Calculations on Na₄CoTeO₆ in P2/c with r2SCAN+U yield a √⟨u_a²⟩ of Te at 298 K of 0.063 angstrom, an rms vibrational amplitude of Te in the b direction at 298 K of 0.059 angstrom, a 298 K rms displacement ⟨u_c²⟩^(1/2) of tellurium atoms of 0.058 angstrom, a √⟨u_a²⟩ of O at 298 K of 0.080 angstrom, an rms vibrational amplitude of O in the b direction at 298 K of 0.079 angstrom and a 298 K rms displacement ⟨u_c²⟩^(1/2) of oxygen atoms of 0.079 angstrom.
With r2SCAN+U+rVV10, we obtain for Cs₃Cr₂Br₉ in P6₃/mmc (300 K) a lattice thermal conductivity (κl) along [100] of 0.50 W/m·K, a lattice thermal conductivity κl in the b direction of 0.50 W/m·K and a lattice thermal conductivity along the c axis of 0.47 W/m·K.
Calculations on electrons in K2AuBi in Cmcm with HSE06+SOC yield a S (300 K, doping 1e+18 cm⁻³) of -405 μV K⁻¹, a S (300 K, doping 1e+19 cm⁻³) of -214 μV K⁻¹, a S (300 K, doping 1e+20 cm⁻³) of -77 μV K⁻¹ and a S (300 K, doping 1e+21 cm⁻³) of -34 μV K⁻¹.
With r2SCAN+rVV10, we obtain for AgIn₃As₂S₂ in P4̄m2 a mean phonon frequency of 158 cm-1, a ΘD from the first moment of the phonon DOS of 303 K, a width of the widest forbidden frequency range between phonon bands of 27 cm-1, a ZPVE of 29.3 meV atom⁻¹ and a gravimetric heat capacity at constant volume (298 K) of 0.282 J/g·K.
Calculations on holes in Ti2O(PO4)2 in P-1 with r2SCAN+SOC (remark: The holes are so heavy that they may hop rather than move in bands, which the calculation assumes) yield a S (900 K, doping 1e+18 cm⁻³) of 808 μV K⁻¹, a S (900 K, doping 1e+19 cm⁻³) of 609 μV K⁻¹, a S (900 K, doping 1e+20 cm⁻³) of 411 μV K⁻¹ and a S (900 K, doping 1e+21 cm⁻³) of 218 μV K⁻¹.
With r2SCAN+U, we obtain for Sr2CoSi2O7 in P-421m (at 300 K) a median MFP of heat-carrying phonons of 29 nm, a median heat-carrier speed of 3.0 km/s and a median relaxation time τ of the heat carriers of 10 ps.
With r2SCAN+SOC, we obtain for Sn₂Sb₂Te₅ in P3̄m1 (remark: The undoped crystal's own electrons and holes change the coefficient by 10 μV/K or more up to 10¹⁸ per cm³ at 300 K, up to 10¹⁹ at 600 K and up to 10²⁰ at 900 K, and the second set's often at heavier doping and lower temperature too. Those values hang on the gap, and on giving electrons and holes the same relaxation time. r2SCAN usually makes a gap too narrow. HSE06 gives these bands a gap of 0.15 eV) an intrinsic a-axis conductivity per unit relaxation time (σa/τ) at T = 300 K of 0.30 ×10¹⁸ per Ω m s, an intrinsic a-axis conductivity per unit relaxation time (σa/τ) at T = 600 K of 2.3 ×10¹⁸ per Ω m s, an intrinsic a-axis conductivity per unit relaxation time (σa/τ) at T = 900 K of 6.0 ×10¹⁸ per Ω m s, an intrinsic electrical conductivity in the c direction divided by the relaxation time at 300 K of 0.070 ×10¹⁸ per Ω m s, an intrinsic electrical conductivity in the c direction divided by the relaxation time at 600 K of 0.94 ×10¹⁸ per Ω m s and an intrinsic electrical conductivity in the c direction divided by the relaxation time at 900 K of 2.9 ×10¹⁸ per Ω m s.
With DFT-r2SCAN, we obtain for Gd3Bi5O12 in I-43m (remark: without LO-TO splitting) a top zone-centre optical mode of 632 cm-1.
Calculations on CaMn3O(PO4)3 in P21/m with r2SCAN+U yield a maximum phonon frequency of 1216 cm-1, a zone-center wavenumber νLO of the highest longitudinal mode of 1210 cm-1, a mean phonon frequency of 472 cm-1, a ΘD from the first moment of the phonon DOS of 906 K, a width of the widest forbidden frequency range between phonon bands of 235 cm-1 and a ZPVE of 87.9 meV atom⁻¹.
Calculations on Hf₃ZrO₈ in P1 with DFT-r2SCAN yield an average linear thermal expansion coefficient at 200 K of 5.4 10⁻⁶/K, an average linear thermal expansion coefficient at 300 K of 6.8 10⁻⁶/K, an average linear thermal expansion coefficient at 400 K of 7.5 10⁻⁶/K, an average linear thermal expansion coefficient at 500 K of 7.9 10⁻⁶/K, an average linear thermal expansion coefficient at 700 K of 8.2 10⁻⁶/K and an average linear thermal expansion coefficient at 1000 K of 8.4 10⁻⁶/K.
Calculations on ErScS₃ in Pnma with DFT-r2SCAN yield a mean vibrational wavenumber of the Er sublattice of 92 cm-1, a mean vibrational wavenumber of the Sc sublattice of 222 cm-1 and a mean vibrational wavenumber of the S sublattice of 238 cm-1.
With DFT-r2SCAN, we obtain for Mg₂GaSbO₆ in R3 a 298 K rms displacement ⟨u_c²⟩^(1/2) of oxygen atoms of 0.071 angstrom and a root mean square atomic displacement (O, ⊥ c, 298 K) of 0.066 angstrom.
With r2SCAN+rVV10, we obtain for AgCrP2Se6 in C2 (at 300 K) a phonon frequency at which cumulative κ_lat reaches 50% of the total of 22 cm-1 and a phonon frequency at which cumulative κ_lat reaches 90% of the total of 77 cm-1.
With r2SCAN+U, we obtain for MgCo2F6 in R3 an upper bound on the polarization switching barrier of 208 meV atom⁻¹.
Experiment gives CaMnSiO4(OH) (P212121) a refractive index of 1.855 (mozartite, at 589 nm, middle principal value). Calculations on mozartite CaMnSiO₄(OH) with DFT-HSE06 yield an electronic dielectric constant of 3.47, an index of refraction (n) of 1.86, a n_max − n_min of 0.117, a normal-incidence reflectivity from ε∞ of 0.091 and an optical polarizability of 9.95 Å³ per formula unit.
With DFT-r2SCAN, we obtain for BaPdPtO₆ in P312 (600 K) a median speed of heat-carrying phonons along the lowest-κ direction of 1.5 km/s and a median relaxation time of heat-carrying phonons along the lowest-κ direction of 6.8 ps.